| Crystal | Case | Method | Remark | Quadrupole coupling C_Q of ¹⁷O [MHz] |
|---|---|---|---|---|
| amorphous In-Ga oxide (In:Ga = 3:1) | O atom (bonded to 4 In; 3.16 Å from the defect) at interstitial H (charge -1; as H on metal; nearest metals In at 1.8 Å, In at 1.9 Å, Ga at 2.8 Å, Ga at 3.2 Å and In at 3.5 Å) | LAK on r2SCAN geometries | such values missed their lab check; a learned potential made the glass; usually not the lowest form at this charge | 2.90 |